Simulation summary

Within r2SCAN, an In atom (bonded to 4 O; 3.37 Å from the defect) at interstitial H (charge -1; as H on metal; nearest metals Zn at 1.7 Å, Zn at 1.8 Å, In at 3.1 Å, In at 3.4 Å and Zn at 3.7 Å) in amorphous InGaZnO4 of low density (5.24 g/cm³) (remark: not checked against measurements; a learned potential made the glass; the structure isn't a minimum in HSE06; usually not the lowest form at this charge; includes a lasting rearrangement of the glass; without the cell's charged background, about 0.2 eV higher per unit of positive charge; with the core hole its sign may differ) is found to have an initial-state contribution to the In 1s binding energy shift from the average over In atoms in the defect-free film of 0.28 eV and a defect-induced initial-state shift in the In 1s binding energy of the same atom of -0.06 eV.